{"compound": "As₄Ni₂Pd₂Ti₂Zr", "space_group": "Pm, No. 6", "method": "DFT (r2SCAN)", "minimum nickel–arsenic bond distance d_min [Å]": 2.32, "minimum palladium–arsenic bond distance d_min [Å]": 2.44, "minimum titanium–arsenic bond distance d_min [Å]": 2.55, "minimum zirconium–arsenic bond distance d_min [Å]": 2.70}
{"compound": "Mg3Ga2", "space_group": "P4/mbm", "method": "DFT (r2SCAN)", "Ga–Ga nearest-neighbor distance [Å]": 2.59, "minimum magnesium–gallium bond distance d_min [Å]": 2.78}
{"compound": "Ag₅Al₂", "space_group": "Immm, No. 71", "method": "DFT (r2SCAN)", "minimum silver–aluminum bond distance d_min [Å]": 2.81, "Ag–Ag nearest-neighbor distance [Å]": 2.82}
{"compound": "Hf₂N₄Sc₃", "space_group": "C2/m, No. 12", "method": "DFT (r2SCAN)", "minimum hafnium–nitrogen bond distance d_min [Å]": 2.18, "minimum scandium–nitrogen bond distance d_min [Å]": 2.21}
{"compound": "C₂₁H₁₈Si", "space_group": "P1̄, No. 2", "method": "r2SCAN+rVV10", "minimum carbon–hydrogen bond distance d_min [Å]": 1.06, "C–C nearest-neighbor distance [Å]": 1.21, "minimum silicon–carbon bond distance d_min [Å]": 1.87}
{"compound": "Ge₂NiSc", "space_group": "Immm, No. 71", "method": "DFT (r2SCAN)", "minimum nickel–germanium bond distance d_min [Å]": 2.30, "minimum scandium–germanium bond distance d_min [Å]": 2.79}
{"compound": "ZnGa3Al4", "space_group": "Pmna", "method": "DFT (r2SCAN)", "minimum gallium–aluminum bond distance d_min [Å]": 2.80, "minimum zinc–gallium bond distance d_min [Å]": 2.82, "Al–Al nearest-neighbor distance [Å]": 2.83}
{"compound": "FePd₂Pt₂", "space_group": "I4/mmm, No. 139", "method": "DFT (r2SCAN)", "minimum iron–platinum bond distance d_min [Å]": 2.65, "Pd–Pd nearest-neighbor distance [Å]": 2.74}
{"compound": "AsMn₂NaO₆", "space_group": "R3, No. 146", "method": "r2SCAN+U", "minimum arsenic–oxygen bond distance d_min [Å]": 1.84, "minimum manganese–oxygen bond distance d_min [Å]": 1.89, "minimum sodium–oxygen bond distance d_min [Å]": 2.19}
{"compound": "CSi₆V₁₀", "space_group": "P3̄1m, No. 162", "method": "DFT (r2SCAN)", "minimum vanadium–carbon bond distance d_min [Å]": 2.06, "V–V nearest-neighbor distance [Å]": 2.40, "minimum vanadium–silicon bond distance d_min [Å]": 2.46}
{"compound": "BBe₂F₂FrO₃", "space_group": "R32, No. 155", "method": "DFT (r2SCAN)", "minimum boron–oxygen bond distance d_min [Å]": 1.37, "minimum beryllium–fluorine bond distance d_min [Å]": 1.53, "minimum francium–fluorine bond distance d_min [Å]": 3.03}
{"compound": "AgSn₈Sr₂", "space_group": "P4/mmm, No. 123", "method": "DFT (r2SCAN)", "minimum silver–tin bond distance d_min [Å]": 2.93, "Sn–Sn nearest-neighbor distance [Å]": 3.11, "minimum strontium–tin bond distance d_min [Å]": 3.41}
{"compound": "Ge₂NSc₄", "space_group": "I4/mmm, No. 139", "method": "DFT (r2SCAN)", "minimum scandium–nitrogen bond distance d_min [Å]": 2.12, "minimum scandium–germanium bond distance d_min [Å]": 2.78}
{"compound": "SrMgZnSn2", "space_group": "I-4m2", "method": "DFT (r2SCAN)", "minimum magnesium–tin bond distance d_min [Å]": 2.82, "minimum zinc–tin bond distance d_min [Å]": 2.82, "minimum strontium–tin bond distance d_min [Å]": 3.61}
{"compound": "SrMgCu2", "space_group": "P63/mmc", "method": "DFT (r2SCAN)", "minimum magnesium–copper bond distance d_min [Å]": 2.60, "minimum strontium–copper bond distance d_min [Å]": 3.03}
{"compound": "Br₈Pu₃Rb", "space_group": "Pm3̄m, No. 221", "method": "r2SCAN+rVV10", "minimum plutonium–bromine bond distance d_min [Å]": 3.13, "minimum rubidium–bromine bond distance d_min [Å]": 3.28}